the silylation channel of the gas-phase Ti(CH<sub>3</sub>)Cl<sub>3</sub> + Si<sub>2</sub>H<sub>6</sub> reaction leading to Ti(SiH<sub>3</sub>)Cl<sub>3</sub> + SiH<sub>3</sub>CH<sub>3</sub> was studied in transition-state theory with Eckart tunneling on CCSD(T)//ωB97X-D3(BJ) (remark: not checked against measurements; a lower saddle may exist; its basis overbinds saddles with such heavy atoms, so the barrier is probably too low), where its log10(k<sub>∞</sub>/cm³ molecule⁻¹ s⁻¹) at 100 °C equals -36.8, its log10(k<sub>∞</sub>/cm³ molecule⁻¹ s⁻¹) at 200 °C equals -32.3, its log10(k<sub>∞</sub>/cm³ molecule⁻¹ s⁻¹) at 300 °C equals -29.4 and its log10(k<sub>∞</sub>/cm³ molecule⁻¹ s⁻¹) at 400 °C equals -27.3.

Within rev-vdW-DF2, ring-C6 adsorbed on Si-terminated tetragonal WSi2(112) (ring-C6: a ring of bare carbon atoms) (remark: the surface itself rearranges; a pose that displaces a surface atom is lower) is found to have a nearest surface Si distance from adsorbate C of 1.82 Å, a nearest surface W distance from adsorbate C of 2.29 Å and a r<sub>max</sub>(C–C), adsorbate-internal bonds of 1.42 Å.

SnP3 (space group R-3m) (r2SCAN structure) was studied in r2SCAN + Boltzmann transport with a constant mean free path (remark: this method missed its lab check), where its apparent carrier concentration from the magnitude of the mean Hall coefficient at 295 K equals 2.73 ×10²² cm⁻³ and its Hall mobility per nm of mean free path at 295 K equals 0.837 cm2/V·s.

An inhibitor layer of hexanethiol (bound by HexSH + OH* → C6H13S* + H2O) on amorphous HfO<sub>2</sub> with 6.7 OH/nm² (slab cell with a surface area of 1.19 nm²) was studied in ωB97M-V//r2SCAN+rVV10 (remark: r2SCAN+rVV10 missed its lab check on layers' densities and losses; one patch of a glass that a learned potential made; the full layer is unfavourable at 200 °C and 100 Pa), where its saturated surface coverage, with filling stopped when sites run out or the energy gain per further molecule is more than 0.8 eV below that of the first equals 4.2 molecules per nm².

H interstitial at the (111) intrinsic stacking fault in InP (space group F-43m) (q = +1, with respect to the lowest-energy bulk site on the polar fault's low-energy side) was studied in r2SCAN (VASP) (remark: not checked against measurements; uncertain by about 0.005 eV from the potential step across the fault), where its E<sub>site</sub> (4.9 Å from the fault midplane toward the anion face, neighbors: 1 P) equals 0.043 eV, its defect site energy at a distance of 5.4 Å from the central plane of the fault in the cation-face direction (coordination: 1 P) equals -0.038 eV, its defect site energy at a distance of 12.3 Å from the central plane of the fault in the cation-face direction (coordination: 1 P) equals 0.000 eV and its defect site energy at a distance of 12.7 Å from the central plane of the fault in the cation-face direction (coordination: 1 P) equals 0.259 eV.

An O atom (bonded to 1 Ga and 3 Zn; 2.60 Å from the defect) at interstitial H (charge -1; as H on metal; nearest metals Ga at 1.6 Å, In at 2.2 Å, Zn at 2.5 Å, In at 3.4 Å and Ga at 3.5 Å) in amorphous InGaZnO_x (In/Ga/Zn molar ratio 1/1/4) was studied in r2SCAN meta-GGA (remark: such values missed their lab check; a learned potential made the glass; usually not the lowest form at this charge; includes a lasting rearrangement of the glass), where its ¹⁷O quadrupole coupling C_Q (eQV_zz/h) equals -1.60 MHz and its quadrupolar asymmetry equals 0.40.

Within r2SCAN+rVV10, Ca-doped, O-deficient tetragonal HfO<sub>2</sub> (P42/nmc) with Ca on 6.25% of cation sites and compensating vacancies on 3.12% of O sites (in-plane cell vectors of the polar phase's (001) plane scaled by +2% biaxial strain, own orientation of lowest energy, one special quasi-random Hf<sub>30</sub>Ca<sub>2</sub>O<sub>62</sub> cell) (remark: not checked against measurements; the tetragonal cell is distorted, and is tetragonal only on average) is found to have a shortest pseudocubic lattice parameter of 5.025 Å, a second-longest pseudocubic lattice parameter of 5.123 Å and a longest cell edge in the pseudocubic setting of 5.346 Å.

the [1-210](20-23) symmetric tilt GB (tilt axis, then GB plane) in hcp Ru was studied in PBEsol + Landauer transport (remark: the same calculation in r2SCAN missed its lab check), where its area-normalized resistance equals 0.494 fΩ m², its mean electron reflection probability equals 45.6 % and its Landauer conductance per unit area equals 0.9229 ×10¹⁵ S/m².

Within B2GP-PLYP-D3(BJ)//ωB97X-D3(BJ), dissociative electron attachment to gas-phase Ta(CF<sub>3</sub>)F<sub>4</sub> yielding F⁻ and Ta(CF<sub>3</sub>)F<sub>3</sub> (remark: not checked against measurements) is found to have a thermochemical threshold at 0 K of 2.63 eV.

Within r2SCAN+rVV10, a hexagonal wurtzite AlN(0001) slab between the Ni-terminated (001) surfaces of two NiAl electrodes shorted together (8 cation layers thick, CsCl-type NiAl strained to match the film, single domain with abrupt interfaces, layers numbered along the polarization direction) (remark: not checked against measurements; the electrode is strained by up to 6.0%) is found to have a local density of states at the Fermi energy in cation plane 7 of 0.0076 per eV per cation and a local density of states at the Fermi energy in cation plane 8 of 0.015 per eV per cation.

Within PBE0-D3(BJ), the gas-phase reaction Hf(nBu)Cl3 → HfHCl3 + C4H8 (C4H8: 1-butene) (remark: not checked against measurements) is found to have an enthalpy change of the reaction at 298 K of 142.4 kJ mol⁻¹ and a ΔS<sub>rxn</sub> at 298 K and 1 bar of 161 J/(mol K).

the gas-phase dissociative ionization e⁻ + GeMe3(iPr) → GeMe2(iPr)⁺ + CH3 + 2 e⁻ was studied in ωB97M-V//ωB97X-D3(BJ) (remark: not checked against measurements), where its thermochemical threshold at 0 K equals 9.58 eV.

Within r2SCAN meta-GGA, Pca2₁ Hf<sub>0.5</sub>Zr<sub>0.5</sub>O<sub>2</sub> with 3.12% Mg on cation sites, compensated by vacancies on 1.56% of O sites (zero stress, single Zr<sub>16</sub>Hf<sub>15</sub>MgO<sub>63</sub> SQS cell, homogeneous polarization switching with polar and spacer layers interchanged) (remark: not checked against measurements; another path to the same state is lower) is found to have a switching barrier E<sub>b</sub> of 76.6 meV per formula unit.

Within r2SCAN+rVV10, tetragonal (P42/nmc) Hf0.5Zr0.5O2 with Ga on 18.8% of the cation sites and compensating vacancies on 4.69% of the O sites (stress-free, one quasi-random Hf13Zr13Ga6O61 cell) (remark: the tetragonal cell is distorted, and is tetragonal only on average) is found to have a mass density of 7.718 g/cm³ and an effective polar phonon wavenumber of 278 cm^-1.

Within r2SCAN-D4//ωB97X-D3(BJ), MgF(NH<sub>2</sub>) → Mg(NH<sub>2</sub>) + F (gas phase) (remark: not checked against measurements) is found to have a D_0 of 5.95 eV.

Within r2SCAN meta-GGA, an O atom (bonded to 2 In and 1 Zn; 3.44 Å from the defect) at interstitial H (charge +1; as a hydroxyl; nearest metals In at 2.4 Å, In at 2.5 Å, In at 2.6 Å, In at 2.8 Å and In at 3.3 Å) in amorphous ternary oxide containing indium and zinc in a mole ratio of 5 to 1 (remark: such values missed their lab check; a learned potential made the glass) is found to have a ¹⁷O quadrupole coupling C_Q (eQV_zz/h) of 4.25 MHz and a quadrupolar asymmetry of 0.61.

Within r2SCAN meta-GGA, an O atom (bonded to 1 In, 1 Ga and 2 Zn; 3.65 Å from the defect) at interstitial H (charge -1; as a hydroxyl; nearest metals Ga at 2.5 Å, Ga at 2.6 Å, Zn at 2.7 Å, Zn at 2.7 Å and Zn at 3.0 Å) in amorphous InGaZnO_x (In/Ga/Zn molar ratio 2/1/2) (remark: not checked against measurements; a learned potential made the glass; it may ionize in a larger cell; metals trap two of the electrons, and in HSE06 such forms are almost never as stable as charge +1; includes a lasting rearrangement of the glass; without the cell's charged background, about 0.2 eV higher per unit of positive charge; with the core hole its sign may differ) is found to have an initial-state contribution to the O 1s binding energy shift from the average over O atoms in the defect-free film of 0.13 eV and an initial-state O 1s core-level binding energy shift relative to the same atom in the defect-free structure of -0.02 eV.

Within transition-state theory on r2SCAN+rVV10, tricarbonyl(cycloheptatriene)molybdenum adsorbed on 2×1-reconstructed Si(100) with both atoms of each dimer terminated by one H apiece (slab cell with a surface area of 1.18 nm²) (remark: not checked against measurements) is found to have a log10 of the rate constant for non-dissociative desorption in s⁻¹ at 150 °C of 12.4.

Within CCSD(T)//ωB97X-D3(BJ), gaseous Al(OAc)2 (name: bis(acetato)aluminium) (remark: not checked against measurements) is found to have a vertical ionisation energy (VIE) of 7.05 eV, an adiabatic ionization energy of 5.45 eV, a vertical electron affinity EA_v of 0.36 eV, an EA_ad (rearranged anion structure) of 1.25 eV and a vertical detachment energy of the rearranged negative ion of 2.96 eV.

one Cs atom on free-standing monolayer 1H-MoS2 with one S vacancy in the upper face (where it lands from below) was studied in r2SCAN+rVV10 (remark: this method missed its lab check), where its out-of-plane position relative to the sheet center plane equals -4.38 Å.

Within PBEsol + Kubo-Greenwood, randomly placed Cu vacancies in CuAl2 (space group I4/mcm) (2.9 per 100 lattice sites, or 9% of the Cu sites, atoms at rest, averaged over directions) (remark: not checked against measurements; over 15% unsure, as the sampled cells differ; the extrapolation to zero broadening is over 20% unsure) is found to have an electrical resistivity in the T → 0 limit of 5.3 micro-ohm cm and a residual resistivity per unit defect concentration of 1.9 μΩ cm per % of sites.

the isolated neutral N–La diatomic system (lowest-lying state found, central collision (b = 0), energy in the centre-of-mass frame) was studied in scalar-relativistic MP2 (remark: not checked against measurements), where its minimum interatomic separation R<sub>min</sub> in a collision at 1 eV equals 1.375 Å, its minimum interatomic separation R<sub>min</sub> in a collision at 3 eV equals 1.339 Å, its minimum interatomic separation R<sub>min</sub> in a collision at 10 eV equals 1.248 Å, its minimum interatomic separation R<sub>min</sub> in a collision at 30 eV equals 1.109 Å, its minimum interatomic separation R<sub>min</sub> in a collision at 100 eV equals 0.903 Å and its minimum interatomic separation R<sub>min</sub> in a collision at 300 eV equals 0.677 Å.

Substitutional nitrogen on the oxygen site neighboring substitutional fluorine on the oxygen site in bixbyite In<sub>2</sub>O<sub>3</sub> (charge 0, atom: F with 4 In at 2.24 to 2.53 Å, 4 O at 2.68 to 2.87 Å and 1 N at 2.88 Å, part of the defect) was studied in r2SCAN meta-GGA, where its QTAIM atomic charge of F in the ground state equals -0.82 e.

Within transition-state theory with Eckart tunneling on ωB97M-V//ωB97X-D3(BJ), the gas-phase oxidative addition Ir(MeCp) + CH3OH → IrH(CH3O)(MeCp) (remark: this method missed its lab check on rates; needs a change of spin, so may be far slower; overstated, as the saddle lies below the reactants; may be far slower at low pressure; strong spin-orbit coupling is left out) is found to have a log₁₀ reaction probability per collision (100 °C, singlet surface, high-pressure limit) of 0.0, a log₁₀ reaction probability per collision (200 °C, singlet surface, high-pressure limit) of -0.2, a log₁₀ reaction probability per collision (300 °C, singlet surface, high-pressure limit) of -0.8 and a log₁₀ reaction probability per collision (400 °C, singlet surface, high-pressure limit) of -1.5.

Within r2SCAN meta-GGA, tetragonal (P42/nmc) ZrO2 with Y on 6.25% of the cation sites and compensating vacancies on 1.56% of the O sites (clamped to the polar phase's (111) plane at +2% biaxial strain, in its own lowest orientation, one quasi-random Zr30Y2O63 cell) (remark: the same calculation in r2SCAN+rVV10 missed its lab check; the tetragonal cell is distorted, and is tetragonal only on average; functionals disagree widely) is found to have an average clamped static dielectric constant of 79.2, a static permittivity normal to the film at fixed strain, with its fourfold axis at about 55° to the film's normal of 41.3, a smallest principal component of the clamped static dielectric tensor of 21.6, an intermediate principal component of the static permittivity tensor (clamped) of 56.8 and a maximum principal value of the clamped static dielectric tensor (constant strain) of 159.2.

the gas-phase dissociative ionization e⁻ + GaCl2(NMe3) → GaCl(NMe3)⁺ + Cl + 2 e⁻ was studied in B2GP-PLYP-D3(BJ)//ωB97X-D3(BJ) (remark: not checked against measurements), where its thermochemical threshold at 0 K equals 10.26 eV.

Interstitial oxygen neighboring a native carbon interstitial in 4H-SiC (4H polytype, charge -1, spin 1/2, about Cs symmetry, nucleus: Si with 4 C at 1.83 to 1.89 Å, 2.61 Å from the atom with the most spin, mean of 2 alike) was studied in r2SCAN on HSE06 geometries (remark: the isotropic part lacks core polarization), where its isotropic HFCC of ²⁹Si equals -107 MHz and its ²⁹Si anisotropic hyperfine parameter b (with A∥ = a + 2b) equals -7.38 MHz.

the silylation channel of the gas-phase TaBr<sub>5</sub> + SiH<sub>4</sub> reaction leading to Ta(SiH<sub>3</sub>)Br<sub>4</sub> + HBr was studied in r2SCAN-D4//ωB97X-D3(BJ) (remark: not checked against measurements), where its ΔH of reaction at 298 K equals 120.1 kJ mol⁻¹.

Within r2SCAN+rVV10, the reaction O-H* + MoCp2H2 → O-MoH2(C5H5)* + CpH (MoCp2H2 = bis(cyclopentadienyl)dihydridomolybdenum) at a full inhibitor layer of (dimethylamino)trimethylsilane (bound by SiMe3(NMe2) + H* → SiC3H9* + C2H7N; 2.7 per nm²) on amorphous Al<sub>2</sub>O<sub>3</sub> with 7.2 OH/nm² (slab cell with a surface area of 1.11 nm²) (remark: not checked against measurements; from a constrained structure, not a true saddle; one patch of a glass that a learned potential made; the slab has a lower form) is found to have an E<sub>TS</sub> relative to the separated reactants of 3.92 eV, an energy barrier with respect to the adsorbed state of 4.56 eV and an inhibitor-induced shift in transition-state energy (inhibited minus uninhibited surface, each at its best site) of 3.31 eV.

an isolated pair of neutral Zn and Te atoms (lowest electronic state found, relative to the separate atoms) was studied in scalar-relativistic MP2 (remark: not checked against measurements), where its two-body interaction energy at 2.2 Å separation equals -0.923 eV and its two-body interaction energy at 2.4 Å separation equals -0.980 eV.

Randomly distributed substitutional Si on Al sites in Al (space group Fm-3m) (5.8 defects per 100 lattice sites) was studied in DFT (PBEsol), where its typical nearest-neighbour Si–Si separation equals 3.63 Å, its typical d<sub>NN</sub>(Si→Al) equals 2.78 Å and its typical nearest-neighbour Al–Al separation equals 2.81 Å.

Within HSE06 (partly with r2SCAN force constants) + T-matrix and Boltzmann transport, interstitial Si in zinc-blende BP (space group F-43m) (charge +2, no free-carrier scattering, 1e20 defects/cm³) (remark: the same calculation in r2SCAN missed its lab check on dopants that give free carriers; from a small supercell, whose images affect the defect strongly; the force constants are rough) is found to have a mode-averaged phonon-defect scattering rate at ν = 1.5 THz of 0.10 ns⁻¹, a mode-averaged phonon-defect scattering rate at ν = 2 THz of 0.34 ns⁻¹, a mode-averaged phonon-defect scattering rate at ν = 3 THz of 2.2 ns⁻¹, a mode-averaged phonon-defect scattering rate at ν = 4 THz of 10 ns⁻¹, a mode-averaged phonon-defect scattering rate at ν = 6 THz of 230 ns⁻¹ and a mode-averaged phonon-defect scattering rate at ν = 8 THz of 140 ns⁻¹.